Computed values

Task: estimate the HSE06 hybrid DFT result for C on O's site with added H near the interface of amorphous HfO2 on amorphous InGa3Zn2O8 (1.9 Å into the amorphous InGa3Zn2O8 from interface 1) (remark: one site in one model; includes a wider rearrangement of the stack; an unsure charge correction; the passivant doesn't stay bonded at the defect; not checked against measurements).
Answer: E_B, positive when bound, relative to interstitial H 4.9 Å deep in amorphous InGa3Zn2O8, E_F = E_VBM of amorphous InGa3Zn2O8 -0.39 eV and E_B, positive when bound, relative to interstitial H 4.9 Å deep in amorphous InGa3Zn2O8, E_F at the centre of the amorphous InGa3Zn2O8 gap -0.39 eV